Calculated properties

compound	symmetry	functional	result
K16Bi7GaCl40	Cm	HSEsol	theoretical E_g^SOC 3.56 eV; mass density 3.44 g/cc; energy relative to competing phases 17 meV/atom
barium strontium titanium oxide Ba7SrTi8O24	I4mm, no. 107	HSE06 hybrid DFT	theoretical E_g^SOC 3.32 eV
mercury cadmium beryllium oxide HgCd15Be8O24	P1, no. 1	r²SCANh	theoretical E_g^SOC 1.76 eV; mass density 6.75 g/cc; energy relative to competing phases 90 meV/atom
Al16As31Ga16Sb	Fmm2, no. 42	r²SCANh	theoretical E_g^SOC 1.78 eV; mass density 4.53 g/cc; energy relative to competing phases 10 meV/atom
scandium gallium aluminum phosphide ScGa3Al8P12	P1, no. 1	B3LYP	theoretical E_g^SOC 2.95 eV; mass density 2.71 g/cc; energy relative to competing phases 55 meV/atom
Al11BiO24Se2Sr8	P-4, no. 81	HSE06 hybrid DFT	theoretical E_g^SOC 3.57 eV; mass density 3.49 g/cc; energy relative to competing phases 43 meV/atom
Cd2GeMg28O32Zn	I4/mmm, no. 139	r²SCANh	theoretical E_g^SOC 3.15 eV; mass density 4.17 g/cc; energy relative to competing phases 94 meV/atom
strontium cadmium niobium oxide Sr5CdNb36O96	C2, no. 5	HSE06 hybrid DFT	theoretical E_g^SOC 3.40 eV
Ga27As25N2	P1	HSE06 hybrid DFT	theoretical E_g^SOC 0.72 eV; mass density 5.33 g/cc; energy relative to competing phases 62 meV/atom
Ag8InGa7Te8S8	P1	HSEsol	theoretical E_g^SOC 1.42 eV; mass density 5.62 g/cc; energy relative to competing phases 35 meV/atom
SrMg8Cd23Se32	P-42m	HSEsol	theoretical E_g^SOC 1.85 eV; mass density 5.04 g/cc; energy relative to competing phases 26 meV/atom
Ga8HgO48Se16Sr3	P1, no. 1	HSEsol	theoretical E_g^SOC 3.97 eV; mass density 5.03 g/cc; energy relative to competing phases 2 meV/atom
Ba24Pt3ZrTi20O72	P3m1	HSE06 hybrid DFT	theoretical E_g^SOC 3.36 eV
bismuth scandium tantalum oxide BiSc15Ta16O64	C2, no. 5	HSE06 hybrid DFT	theoretical E_g^SOC 4.45 eV
In7GaAl24P32	P-43m	r²SCANh	theoretical E_g^SOC 2.46 eV; mass density 3.04 g/cc; energy relative to competing phases 12 meV/atom
Sr12YCu12Sc11Se36	C2/m	HSE06 hybrid DFT	theoretical E_g^SOC 1.49 eV